DFT results

According to DD-PBE0 on HSE06 geometries, a H_i-F_O pair in cubic O3Y2 (No. 206) (charge -1, spin 1/2, about C1 symmetry, nucleus: Y with 6 O at 2.25 to 2.37 Å, 3.74 Å from the atom with the most spin) (remark: hardly checked against measurements for such a metal; the orbital term is left out, and may be large; the isotropic part lacks core polarization) has an A_iso(⁸⁹Y) of -21.8 MHz and an anisotropic ⁸⁹Y hyperfine parameter b (A∥ = a + 2b) of -2.79 MHz.